Simulation summary

compound, space group, system, experiment, theory, remark, result
ordered Sn0.5GeSi1.5N4, C2, -2% biaxial strain in the (001) plane, -, PBEsol, -, "strain energy Es 12.17 meV per atom; average in-plane normal stress (+ tensile, − compressive) -8.834 GPa"
NaNbS2, P63/mmc, -, -, PBE0@PBE, -, calculated energy gap 1.63 eV
NaYF4, R-3m, +1% uniaxial strain along [0001], -, PBE, without LO-TO splitting, highest-frequency Γ mode without LO–TO splitting 433 cm^-1
ordered Ge0.375Si0.625, Pmm2, +3% biaxial strain in the (001) plane, -, PBEsol, -, unit cell dimension a 4.028 Å; unit cell dimension b 4.033 Å; unit cell dimension c 10.73 Å; volumetric mass density 3.413 g/cm^3; ⟨dNN⟩ 2.411 Å; shortest Si–neighbor distance in the first coordination shell 2.394 Å
half-Heusler NbCoSn, -, +0.75% biaxial strain in the (001) plane, -, PBEsol, doubtful, static dielectric constant 36.1
TiCoAg2Al2, Amm2, -, -, PET-OMat-S (machine-learned potential), doubtful: it relaxed to a cell whose proportions differ from the given one's by over 8%, formation enthalpy -0.11 eV per atom
ordered ScGa0.5Al0.5O3, R3, -, -, SevenNet-0 (machine-learned potential), -, volume per atom 10.5 Å³ per atom
ordered YTa0.5Nb0.5O4, P2, +3% uniaxial strain along [010], -, HSE06@PBE, -, calculated smallest direct gap 5.907 eV
Ga2AlN3, Cc, -, -, PBEsol, doubtful: it includes the strain energy of another functional's geometry, E − E(Imm2 ordering) -0.433 meV per atom
CuBiS2, Amm2, -, "CuBiS2 (Pnma): formation enthalpy -138.2 kJ/mol (298 K, EMF)", PET-OMat-S (machine-learned potential), -, formation enthalpy -0.11 eV per atom
MgTi2O5, Cmc21, -, -, PBE, -, total energy with respect to the Cmcm structure 21.74 meV per atom
Ga2Al5As7, C2, +3% biaxial strain in the (100) plane, -, PBE0@PBE, -, calculated energy gap 2.38 eV